Calculated properties

Formula  Case  Method  Result
gas-phase acac/silyl exchange Ir(acac)(cod) + SiHCl3 → Ir(SiCl3)(cod) + Hacac  Hacac: acetylacetone (enol), acac: acetylacetonate, cod: 1,5-cyclooctadiene  ωB97X-D3(BJ)  d(Ir-O) for the reacting bond of reactant 1 2.06 Å; Mayer bond order in reactant 1 of the Ir–O bond involved in the reaction 0.87; net charge on the Ir atom in reactant 1 by Hirshfeld partitioning 0.20 e; length of the reacting H–Si bond in the second reactant 1.47 Å; H–Si Mayer bond order in the second reactant (reacting bond) 0.94
the gas-phase protolysis Ir(hfac)(CO)2 + CH3OH → Ir(CH3O)(CO)2 + Hhfac  Hhfac: hexafluoroacetylacetone (enol), hfac: hexafluoroacetylacetonate  ωB97X-D3(BJ)  newly formed Ir–O bond distance in product 1 1.88 Å; first-product Mayer bond order for the newly created Ir–O bond 0.92; charge on Ir in the first product from Hirshfeld population analysis 0.15 e; length of the new hydrogen–oxygen bond in the second reaction product 0.99 Å; Mayer bond order of the new H-O bond in the second product 0.88
reactant complex of the gas-phase ligand exchange Ir(hfac)(CO)2 + AlCl3 → IrCl(CO)2 + Al(hfac)Cl2  singlet; hfac: hexafluoroacetylacetonate  ωB97X-D3(BJ)  Ir-O bond length (bond that breaks during the reaction) 2.10 Å; Mayer bond order (MBO) of the Ir–O bond cleaved during the reaction 0.61; Al-Cl bond length (bond that breaks during the reaction) 2.12 Å; Mayer bond order (MBO) of the Al–Cl bond cleaved during the reaction 1.10; r_Ir–Cl (bond formed during the reaction) 3.12 Å; Mayer bond order of the Ir–Cl bond formed in the reaction 0.10
transition state of the gas-phase ligand exchange Ir(hfac)(CO)2 + Si2H6 → IrH(CO)2 + CF3C(O)CHC(CF3)OSiH2SiH3  singlet path, step 1 of 2; hfac: hexafluoroacetylacetonate  ωB97X-D3(BJ)  Ir-O bond length (bond that breaks during the reaction) 2.06 Å; Mayer bond order (MBO) of the Ir–O bond cleaved during the reaction 0.44; Si-H bond length (bond that breaks during the reaction) 1.86 Å; Mayer bond order (MBO) of the Si–H bond cleaved during the reaction 0.32; r_Ir–H (bond formed during the reaction) 1.61 Å; Mayer bond order of the Ir–H bond formed in the reaction 0.64